Computed values

r2SCAN+U run on rhombohedral Nb₂Mn₃Ca₂Ba₇O₂₀ (R3̄m) finished: bulk modulus = 94 GPa
r²SCAN run on cubic Pd₃NaS₄ (Pm3̄n) finished: density = 5.38 g/cm³, energy above competing phases = 107 meV/atom, cohesive energy = 3.66 eV/atom, states at Fermi level = 0.71 per eV per atom
r²SCAN run on Fe3In3Si2 (P-1), (010) surface finished: work function = 4.23 eV
r²SCAN run on orthorhombic Ga₄Ti₃Hf₂ (Cmcm) (remark: the magnetic order is undecided) finished: magnetic moment = 0.00 μB per atom
r²SCAN run on tetragonal TlPd₉Mn₂(001) (P4/mmm) finished: adsorption energy of O by r2SCAN = 1.15 eV, adsorption energy of CO by r2SCAN = -1.88 eV, adsorption energy of O less that of CO by r2SCAN = 3.032 eV
r2SCAN+rVV10 run on tetragonal ZnLiPS₄ (I4̄) finished: magnetic moment = 0.00 μB per atom
r2SCAN+U+rVV10 run on monoclinic MoGd₂O₆ (remark: the magnetic order is undecided) finished: largest atomic moment = 6.84 μB, magnetisation = 0.00 T, lead of parallel spins over the best other order = -2 meV per magnetic atom
DD-r2SCANH with spin-orbit coupling run on orthorhombic ZrLa₂S₅ (Pnma) finished: excess of the least direct gap over the band gap by DD-r2SCANH = 0.00 eV
r²SCAN run on orthorhombic SnZr₃O₈ (Cmmm), point defect V_Zr⁰ finished: change of the net moment by a vacancy = 2 μB
r²SCAN run on orthorhombic Sc₂LaO₄ (Cmcm) finished: volume = 12.7 Å³ per atom
r²SCAN run on trigonal Rb₃YB₂O₆ (P3̄m1) finished: volume = 16.1 Å³ per atom
r²SCAN run on Cs(NO3)2 (C2/c), (001) surface (remark: perhaps lowered by a distortion) finished: surface energy = 0.11 J/m²